Experimentally, unstrained PbSe (rocksalt, Fm-3m) has a smallest direct gap of 0.29 eV (300 K, direct). PW91 predicts that rock-salt PbSe (Fm-3m) (+0.8% biaxial strain in the (001) plane) has a computed direct band gap of 0.434 eV.
DFT-r2SCAN gives K4ZnAsP (No. 160) ([11-20] axis strained uniaxially by +1.5%) a cell volume per atom of 35.6 Å^3/atom.
DFT-PBEsol gives Sr3Hf2SnO9 (No. 164) (-1.6% biaxial strain parallel to (0001)) an a-axis lattice constant of 5.683 angstrom, a unit-cell edge length c of 7.169 angstrom, a mass per unit volume of 7.309 g/cm^3, an average nearest-neighbor distance ⟨dNN⟩ of 2.191 angstrom, a shortest Hf–neighbor distance in the first coordination shell of 2.030 angstrom and a longest Hf bond length in the first coordination shell of 2.033 angstrom.
DFT-r2SCAN gives Hf3Nb4C3N4 (Cm) (+1% uniaxial strain along [010]) an a-axis lattice constant of 10.54 angstrom, a b-axis length of 3.224 angstrom, a unit-cell edge length c of 9.483 angstrom, a mass per unit volume of 10.35 g/cm^3, an average nearest-neighbor distance ⟨dNN⟩ of 2.210 angstrom and a shortest N–neighbor distance in the first coordination shell of 2.174 angstrom.
MEAM (force field) gives MnFe2 (No. 12) (-2.4% biaxial strain parallel to (010)) a cell volume per atom of 11.8 Å^3/atom.
DFT-r2SCAN gives Ag2CrFeO4 (C2) a magnetic moment of 0.08 μB/atom.
PET-OMat-S (machine-learned potential) predicts that RuNiSi2 (No. 123) (6 GPa) has a cell volume per atom of 11.7 Å^3/atom.
DFT-r2SCAN predicts that InGa6AlN8 (No. 6) (+0.5% biaxial strain parallel to (010)) has a cell volume per atom of 11.8 Å^3/atom.
PET-OMAD-S (machine-learned potential) gives CsRbZrCl6 (No. 216) ([110] axis strained uniaxially by +1.6%) a cell volume per atom of 30.0 Å^3/atom.
DFT-PBE gives BiTiO3 (No. 160) a N(E) within ~0.4 eV of EF of 0.566 states/eV per atom.
DFT-PBEsol predicts that YZn2 (No. 194) has a N(E) within ~0.4 eV of EF of 0.695 states/eV per atom.
PET-OMat-S (machine-learned potential) predicts that RhCo3 (No. 221) has an incompressibility of 119 GPa.
LDA (VWN) gives TiSnTaS6 (P3m1) a computed energy band gap of 0.00 eV.
DFT-r2SCAN predicts that ScVSi2 (Pmc21) (+3% uniaxial strain along [001]) has a N(E) within ~0.2 eV of EF of 0.342 states/eV per atom.
DFT-PBEsol gives TaNbMoP3 (P3m1) (+1% biaxial strain in the (0001) plane) a cell volume per atom of 15.2 Å^3/atom.
PET-OMAD-S (machine-learned potential) predicts that SiAl7 (P4/mmm) has a G_Hill of 31.55 GPa, a Young's modulus E in the Hill approximation of 83.34 GPa, a C11 of 124.1 GPa, a C12 of 49.01 GPa, a C13 of 59.50 GPa and a C33 of 113.9 GPa.